formula	system	theory	remark	result
Cl-covered Ge(001)-2×1	reaction Si2H6(g) + Cl* → SiH3* + SiH3Cl(g) (exchange with a surface group; the two bonds swap partners) at a surface Ge atom, 2.56 nm² cell	RPBE//r²SCAN+rVV10	not checked against measurements	activation barrier (from the adsorbed state) 2.63 eV; transition-state energy (relative to the separated reactants) 2.79 eV; reverse barrier (from the adsorbed products) 2.40 eV; overall barrier (largest rise from any state to a later one, desorption included) 2.79 eV
OH-terminated α-cristobalite SiO₂(101) with 4.9 OH nm⁻² as single silanols	reaction O-Al(iBu)2* + H → O-Al(iBu)* + isobutane (ligand's removal by a hydrogen atom; following O-H* + Al(iBu)3 → O-Al(iBu)2* + isobutane; the grafted Al is bonded to one O and one OH of the surface), A_cell = 1.63 nm²	r²SCAN+rVV10	not checked against measurements; a lower path may exist	activation barrier (from the adsorbed state) 0.68 eV; transition-state energy (relative to the separated reactants) 0.58 eV; reverse barrier (from the adsorbed products) 1.76 eV; overall barrier (largest rise from any state to a later one, desorption included) 0.68 eV
amorphous Si3N4 with 4.3 NH2 and 4.3 NH per nm²	reaction N-H* + SiH3(NiPr2) → N-SiH3* + HNiPr2 (first ligand exchange), A_cell = 1.16 nm²	RPBE//r²SCAN+rVV10	r2SCAN+rVV10 missed its lab check on barriers; its edge-sharing tetrahedra may be unusually reactive; one patch of a glass that a learned potential made	activation barrier (from the adsorbed state) 1.50 eV; transition-state energy (relative to the separated reactants) 1.99 eV; reverse barrier (from the adsorbed products) 1.91 eV; overall barrier (largest rise from any state to a later one, desorption included) 1.99 eV
otherwise H-terminated Si(110)	reaction Ge2H5* + H* → GeH2* + GeH4(g) (elimination from an adsorbed fragment; the group's GeH3 leaves with the other site's H, and its Ge atom bonds to that site) at two bonded surface atoms (Ge-Ge2H5 and Ge-H), A_cell = 1.25 nm²	HSE06-D3(BJ)//r²SCAN+rVV10	not checked against measurements; the saddle may be that of another motion	activation barrier (largest rise from a minimum to a saddle) 2.27 eV; reverse barrier (largest rise from a minimum to a saddle) 0.63 eV